Relaxed structures from a DFT study of an O vacancy near the interface of HfO2 on GaN(0001)

They can include metastable forms and reference structures, such as a clean host or a free molecule. Learned potentials proposed many of the starting structures, and made any amorphous part.

A periodic cell (Ga150H8Hf72N150O145), relaxed in HSE06:
525
Lattice="11.037 11.47 0 -11.92 11.47 0 0.3635 -0.1144 23.3649" pbc="T T T"
N -2.529 2.603 0.091
N 2.567 3.978 0.112
N -6.587 6.387 0.119
N 4.89 6.387 0.12
N 1.832 7.027 0.141
N -1.229 7.876 0.101
N -10.486 10.258 0.121
N 0.993 10.256 0.119
N -5.202 11.894 0.095
N 6.277 11.896 0.082
N -2.979 14.074 0.075
N -6.138 14.843 0.077
N 5.333 14.858 0.086
N 2.123 15.452 0.122
N -0.951 16.199 0.148
N -1.67 19.346 0.105
N 0.569 1.588 0.194
N -0.501 4.722 0.158
N -4.481 8.638 0.215
N 6.997 8.64 0.208
N -7.313 9.349 0.224
N 4.163 9.348 0.218
N 0.131 13.067 0.179
N 1.398 18.501 0.155
N -3.469 5.639 0.276
N -2.149 10.93 0.333
N 9.328 10.928 0.338
N -3.915 17.113 0.273
N -8.254 12.45 0.371
N 3.22 12.454 0.354
Ga 4.373 4.568 0.717
Ga 0.553 8.432 0.706
Ga -2.663 9.082 0.728
Ga 3.925 16.046 0.728
Ga 0.114 19.903 0.71
Ga -3.104 20.55 0.731
Ga -0.746 2.91 0.829
Ga -3.933 3.791 0.785
Ga 1.262 5.261 0.802
Ga -1.644 6.11 0.829
Ga -5.641 10.081 0.85
Ga 5.839 10.081 0.846
Ga -8.683 10.598 0.771
Ga 2.795 10.6 0.766
Ga -3.437 12.318 0.791
Ga 8.042 12.316 0.792
Ga -1.196 14.386 0.809
Ga -4.371 15.261 0.779
Ga 0.814 16.737 0.803
Ga -2.089 17.582 0.83
Ga -4.848 6.862 0.95
Ga 3.55 7.606 0.892
Ga -6.53 13.095 0.879
Ga 4.946 13.102 0.864
Ga -9.674 13.673 0.9
Ga 1.802 13.677 0.9
Ga -5.292 18.335 0.945
Ga 3.116 19.084 0.897
Ga -11.816 11.386 0.997
Ga -0.337 11.394 0.985
N 4.444 4.574 2.717
N 0.512 8.393 2.708
N -2.597 9.137 2.727
N 4 16.048 2.724
N 0.071 19.864 2.713
N -3.039 20.606 2.729
N -0.802 3.003 2.795
N -3.905 3.816 2.757
N 1.357 5.318 2.764
N -1.702 6.102 2.782
N 3.576 7.621 2.818
N -5.653 9.978 2.803
N 5.825 9.977 2.798
N -8.75 10.668 2.764
N 2.73 10.669 2.758
N -3.452 12.235 2.756
N 8.025 12.234 2.757
N -6.542 13.013 2.809
N 4.935 13.013 2.798
N -9.652 13.729 2.835
N 1.826 13.729 2.833
N -1.244 14.475 2.784
N -4.345 15.287 2.754
N 0.912 16.79 2.765
N -2.144 17.574 2.783
N -5.257 18.327 2.849
N 3.137 19.092 2.824
N -4.815 6.857 2.852
N -0.375 11.418 2.882
N -0.817 22.885 2.892
Ga -2.578 2.536 3.412
Ga 2.697 4.06 3.403
Ga -0.394 4.802 3.413
Ga -3.459 5.589 3.43
Ga 4.887 6.334 3.427
Ga 1.795 7.105 3.399
Ga -1.255 7.896 3.383
Ga -4.349 8.667 3.414
Ga 7.13 8.666 3.413
Ga -7.422 9.42 3.408
Ga 4.056 9.418 3.402
Ga -10.496 10.139 3.431
Ga 0.981 10.141 3.421
Ga -2.169 10.915 3.411
Ga 9.308 10.912 3.415
Ga -5.207 11.745 3.431
Ga 6.268 11.745 3.427
Ga -8.311 12.449 3.411
Ga 3.167 12.45 3.406
Ga -3.018 14.008 3.41
Ga -6.123 14.807 3.395
Ga 5.353 14.807 3.393
Ga 2.252 15.532 3.404
Ga -0.838 16.272 3.412
Ga -3.901 17.06 3.43
Ga 4.445 17.806 3.433
Ga 1.355 18.576 3.402
Ga -1.695 19.365 3.386
Ga 0.505 1.748 3.467
Ga 0.06 13.221 3.461
N 5.362 14.78 5.349
N 0.499 1.76 5.406
N 2.707 4.064 5.364
N -0.387 4.816 5.377
N -3.467 5.592 5.382
N 4.911 6.351 5.373
N 1.812 7.109 5.363
N -1.263 7.884 5.354
N -4.347 8.648 5.37
N 7.132 8.646 5.369
N -7.43 9.405 5.366
N 4.047 9.402 5.359
N 0.953 10.157 5.376
N -2.153 10.926 5.366
N 9.326 10.924 5.369
N -5.216 11.71 5.374
N 6.26 11.708 5.369
N -8.316 12.458 5.362
N 3.161 12.458 5.357
N 0.056 13.232 5.401
N -3.019 13.998 5.375
N 8.457 13.996 5.376
N -6.113 14.78 5.351
N 2.264 15.534 5.363
N -0.828 16.287 5.376
N -3.906 17.063 5.382
N 4.469 17.823 5.379
N 1.373 18.581 5.366
N -1.702 19.354 5.357
N 0.515 21.626 5.385
Ga 2.278 2.267 5.983
Ga -0.819 3.04 6.032
Ga 4.476 4.571 5.992
Ga 1.376 5.329 6.007
Ga -1.699 6.104 6.009
Ga -4.8 6.871 6.007
Ga 6.679 6.869 6.006
Ga 3.582 7.625 5.995
Ga 0.493 8.38 6.014
Ga -2.586 9.15 6.02
Ga 8.893 9.147 6.022
Ga -5.669 9.921 6.002
Ga 5.809 9.918 5.996
Ga -8.754 10.674 6.001
Ga 2.722 10.672 5.99
Ga -0.384 11.436 5.992
Ga 11.096 11.433 5.997
Ga -3.455 12.209 6.014
Ga 8.021 12.205 6.011
Ga -6.546 12.982 5.971
Ga 4.931 12.981 5.967
Ga 1.835 13.738 5.98
Ga -1.259 14.514 6.034
Ga -4.344 15.275 5.997
Ga 7.131 15.274 5.995
Ga 4.032 16.041 5.992
Ga 0.935 16.802 6.01
Ga -2.138 17.574 6.013
Ga 3.14 19.099 6.002
Ga 0.055 19.849 6.021
N 2.281 2.267 7.928
N 4.488 4.568 7.935
N 5.803 9.907 7.945
N -8.759 10.676 7.949
N 2.715 10.669 7.937
N 11.097 11.448 7.95
N -0.384 11.451 7.945
N -6.535 12.965 7.912
N 4.942 12.963 7.906
N 1.838 13.736 7.925
N -4.334 15.269 7.949
N 7.139 15.266 7.949
N 4.043 16.04 7.935
N -0.809 3.043 8.005
N 1.377 5.329 7.975
N -1.705 6.099 7.973
N -4.805 6.874 7.968
N 6.677 6.87 7.968
N 3.577 7.62 7.957
N 0.484 8.378 7.973
N -2.586 9.155 7.978
N 8.893 9.151 7.98
N -5.675 9.913 7.951
N -3.452 12.196 7.968
N 8.025 12.189 7.964
N -1.248 14.519 8.007
N 0.941 16.803 7.976
N -2.14 17.57 7.978
N 3.137 19.098 7.963
N 0.048 19.849 7.98
Ga 2.727 4.045 8.545
Ga -8.299 12.47 8.54
Ga 3.177 12.463 8.526
Ga -6.112 14.743 8.536
Ga 5.358 14.742 8.534
Ga 2.282 15.515 8.549
Ga 0.534 1.746 8.589
Ga -0.388 4.843 8.636
Ga -3.48 5.594 8.579
Ga 4.906 6.352 8.591
Ga 1.817 7.117 8.601
Ga -1.285 7.878 8.641
Ga -4.353 8.663 8.629
Ga 7.127 8.658 8.63
Ga -7.432 9.409 8.6
Ga 4.043 9.403 8.586
Ga 0.938 10.178 8.557
Ga -2.124 10.927 8.634
Ga 9.355 10.924 8.634
Ga -5.228 11.688 8.585
Ga 6.248 11.682 8.577
Ga 0.09 13.218 8.588
Ga -3.025 13.977 8.582
Ga 8.448 13.97 8.575
Ga -0.819 16.318 8.647
Ga -3.914 17.064 8.585
Ga 4.46 17.824 8.592
Ga 1.38 18.587 8.616
Ga -1.72 19.35 8.648
Ga 0.502 21.649 8.567
N 3.202 12.459 10.448
N 2.761 4.035 10.482
N -3.508 5.584 10.53
N 4.029 9.404 10.54
N 0.93 10.189 10.492
N -5.217 11.674 10.531
N 6.255 11.663 10.521
N -8.276 12.478 10.465
N 8.446 13.945 10.544
N -6.103 14.723 10.463
N 5.361 14.721 10.463
N 2.315 15.492 10.485
N -3.936 17.057 10.536
N 0.499 21.662 10.502
N 0.568 1.758 10.56
N -0.384 4.85 10.649
N 4.879 6.35 10.558
N 1.793 7.111 10.584
N -1.296 7.873 10.601
N -4.363 8.679 10.581
N 7.116 8.671 10.583
N -7.442 9.418 10.557
N -2.1 10.934 10.597
N 9.381 10.93 10.597
N 0.122 13.228 10.56
N -3.023 13.956 10.554
N 4.433 17.823 10.555
N 1.365 18.584 10.596
N -1.726 19.348 10.606
N -0.804 16.327 10.658
Ga 7.103 15.246 11.032
Ga 2.367 2.265 11.126
Ga -0.807 3.016 11.06
Ga 4.525 4.524 11.117
Ga 1.46 5.274 11.128
Ga -4.82 6.898 11.129
Ga 6.668 6.888 11.141
Ga 0.463 8.442 11.114
Ga -8.77 10.717 11.088
Ga 2.703 10.703 11.069
Ga 4.95 12.951 11.149
Ga 1.93 13.717 11.112
Ga -1.24 14.499 11.069
Ga -4.368 15.254 11.054
Ga 4.065 15.999 11.123
Ga 0.035 19.913 11.129
Ga 3.561 7.647 11.182
Ga -0.341 11.447 11.249
Ga -3.473 12.143 11.159
Ga 7.998 12.128 11.153
Ga -6.523 12.96 11.165
Ga 1.044 16.744 11.177
Ga 3.13 19.127 11.2
Ga -1.788 6.117 11.297
Ga -2.6 9.159 11.333
Ga 8.881 9.155 11.335
Ga -5.701 9.943 11.27
Ga 5.769 9.931 11.255
Ga 11.141 11.444 11.251
Ga -2.209 17.589 11.301
O -0.883 2.749 12.9
O 2.038 5.263 12.944
H 8.851 9.247 12.89
H -2.624 9.254 12.888
O -8.968 11.024 12.872
O 2.511 10.963 12.86
O -1.309 14.266 12.921
O 7.084 15.131 12.906
O -4.4 15.155 12.925
O -7.127 15.692 12.945
O 4.353 15.733 12.948
O 2.494 2.396 13.022
O -5.096 6.924 12.972
O 6.404 6.881 12.984
O 0.616 8.612 12.99
O -6.551 12.741 12.968
O 4.918 12.726 12.951
O 2.079 13.742 12.997
O 1.668 16.749 12.966
O 0.214 20.084 13
O -2.251 6.239 13.07
O 3.381 7.849 13.069
O -5.797 9.942 13.139
O 5.637 9.905 13.116
O -11.577 11.54 13.121
O -0.103 11.555 13.118
O -3.602 12.092 13.081
O 7.858 12.051 13.076
O -2.645 17.712 13.078
O 2.974 19.355 13.086
Hf 1.527 7.04 13.89
Hf -3.091 13.946 13.901
Hf 8.369 13.909 13.878
Hf 1.136 18.494 13.886
Hf 0.689 1.916 13.986
Hf -5.024 5.101 13.997
Hf 0.289 13.424 13.967
Hf 3.454 12.274 14.13
Hf -5.488 16.564 14.088
Hf 5.128 8.023 14.172
Hf -6.327 8.065 14.207
Hf -8.004 12.296 14.174
Hf 3.326 4.333 14.329
Hf -10.242 10.187 14.342
Hf 1.202 10.196 14.326
Hf 3.1 15.845 14.528
O 4.696 6.028 14.613
Hf -4.6 11.107 14.597
Hf 6.862 11.059 14.599
O -0.054 5.992 14.695
O -0.459 17.447 14.687
O 4.324 17.558 14.662
O -2.375 4.064 15.002
Hf -2.058 6.18 15.007
O -4.641 9.007 15.02
O 6.802 8.991 14.971
Hf -2.468 17.648 15.01
O -2.936 15.572 15.057
O 1.464 3.41 15.201
O -8.385 10.459 15.176
O 3.044 10.463 15.18
O -10.033 12.279 15.151
O 1.386 12.261 15.168
O 1.122 14.87 15.194
O -1.032 1.804 15.344
O 2.403 5.904 15.425
O -1.452 13.327 15.367
O 2.006 17.421 15.441
O 1.439 8.272 15.478
O 5.119 11.825 15.513
O -4.19 13.185 15.482
O 7.274 13.197 15.487
O 3.575 13.936 15.507
O -7.953 14.011 15.452
O 1.007 19.758 15.491
O -4.069 6.067 15.555
O -6.349 11.864 15.553
O -4.473 17.767 15.565
O -0.185 10.133 15.784
O -5.894 15.568 15.786
O -0.6 21.644 15.794
O 8.521 10.723 15.86
O -2.925 10.793 15.862
O -7.187 8.404 16.145
O 4.271 8.383 16.097
O -1.821 7.938 16.21
O -2.231 19.401 16.241
Hf 0.678 4.947 16.331
Hf 0.292 16.409 16.305
Hf 5.514 13.692 16.635
Hf 7.824 8.845 16.652
Hf -3.586 8.989 16.691
Hf 10.245 11.647 16.67
Hf -1.14 11.682 16.668
Hf -5.89 13.704 16.701
Hf 4.181 10.392 16.845
Hf -2.136 3.15 16.856
O -1.556 5.279 16.875
Hf -7.278 10.407 16.872
Hf -2.517 14.619 16.904
O -1.896 16.712 16.862
Hf 2.972 7.13 16.991
Hf -9.403 13.681 17.039
Hf 2.536 18.621 17.029
O 6.224 10.157 17.13
Hf 2.071 13.686 17.056
Hf -0.017 8.58 17.162
O -5.242 10.196 17.176
Hf -0.437 20.066 17.168
O 4.644 5.862 17.305
O 2.064 15.822 17.297
O 4.226 17.359 17.336
O 2.406 4.345 17.369
O 6.999 15.003 17.387
Hf -5.24 16.936 17.408
O 0.819 1.227 17.533
Hf -4.797 5.528 17.468
O 0.69 6.591 17.516
O -0.469 15.012 17.539
O 0.291 18.049 17.507
O -0.148 3.621 17.607
O 0.438 12.629 17.605
O -4.363 14.927 17.573
O -8.381 11.995 17.719
O 3.11 11.987 17.719
O -4.486 7.54 17.866
O 6.877 7.509 17.893
O 2.038 8.891 17.862
O 1.607 20.368 17.892
O -2.094 12.913 18.033
O 9.328 12.933 18.01
O -7.503 14.305 18.105
O 3.972 14.285 18.122
O -0.86 10.19 18.177
O -1.299 21.684 18.179
O 5.681 12.403 18.311
O -5.812 12.41 18.359
O -3.28 9.632 18.706
O 8.191 9.567 18.663
Hf 3.825 4.74 18.789
O 4.415 9.849 18.839
Hf 3.391 16.194 18.811
Hf -1.517 17.161 18.841
O -3.488 17.32 18.789
Hf -1.128 5.612 18.865
O -3.103 5.774 18.877
O -7.066 9.875 18.872
O 3.061 6.723 19.06
O -1.124 7.642 19.125
Hf 6.379 10.573 19.144
O 2.616 18.176 19.092
O -1.41 19.168 19.118
Hf 0.031 2.265 19.184
Hf -5.105 10.594 19.2
Hf -0.385 13.755 19.193
O -6.048 16.329 19.239
O 2.106 2.728 19.326
O 1.656 14.311 19.323
O 5.415 16.302 19.265
Hf -7.582 12.637 19.619
Hf 3.924 12.62 19.608
O -1.814 15.244 19.59
O -1.415 3.722 19.662
Hf -3.541 7.616 19.719
Hf -8.628 8.937 19.741
Hf 2.853 8.917 19.708
Hf -4.046 19.073 19.716
Hf 9.647 10.47 19.943
Hf -1.819 10.511 19.957
O -0.081 0.563 20.294
O -0.487 12.045 20.303
O -5.035 8.915 20.433
O 6.42 8.932 20.44
O -9.154 10.711 20.385
O 2.361 10.688 20.395
O 7.929 11.638 20.417
O -3.552 11.671 20.456
O 5.296 11.537 20.719
O -6.364 13.993 20.694
O 5.128 13.973 20.704
O 1.354 5.115 20.771
O 1.339 7.885 20.835
O -6.199 11.558 20.759
O 0.891 16.617 20.842
O 3.901 4.712 20.944
O 0.924 19.383 20.881
O -2.436 8.774 21.015
O 3.449 16.169 20.963
O -2.883 20.2 20.979
O -1.408 5.904 21.086
O -7.468 7.935 21.134
O 3.992 7.92 21.128
Hf -5.77 15.893 21.148
O -1.864 17.397 21.051
O -4.583 6.469 21.183
O -0.308 9.876 21.24
Hf 5.721 15.88 21.177
O -5.047 17.943 21.177
O 0.19 2.839 21.297
Hf -0.647 7.841 21.304
O -8.962 12.958 21.33
O 2.504 12.969 21.281
O -0.272 14.327 21.283
O -3.978 14.915 21.263
O 7.495 14.885 21.289
Hf -1.07 19.314 21.306
O -0.779 21.352 21.268
Hf 2.13 3.342 21.43
Hf 2.627 6.439 21.432
Hf 1.679 14.829 21.445
Hf 2.208 17.917 21.45
Hf -4.819 12.838 21.52
Hf 6.673 12.809 21.494
Hf -10.492 11.429 21.623
Hf 1.014 11.414 21.614
Hf -1.925 15.426 21.647
Hf -1.476 3.929 21.691
Hf -5.689 8.024 22.066
Hf 5.767 8.036 22.071
H -3.653 17.234 22.649
H -3.208 5.763 22.652
H -1.683 10.813 22.689
H 9.802 10.808 22.695
H -7.942 12.44 22.719
H 3.533 12.447 22.703
